- dried amorphous SiO2, with strained, exposed Si and 1.4 free OH per nm², reaction [C6H6N]* + Ru(tmm)(CO)3 → [C6H6N]Ru(tmm)(CO)2* + CO (Ru(tmm)(CO)3 = tricarbonyl(trimethylenemethane)ruthenium) at a full inhibitor layer of aniline (bound by aniline → C6H6N* + H*; 1.4 per nm²), less one molecule per cell,, 1.45 nm² cell, gas at 10 Pa: transition-state theory on rev-vdW-DF2//r²SCAN+rVV10 (remark: not checked against measurements; an unconfirmed saddle; one patch of a glass that a learned potential made; the slab has a lower form; with estimated vibrations) log10 k_fwd (k_fwd in s⁻¹, adsorbed reactant) at 250 °C -7.0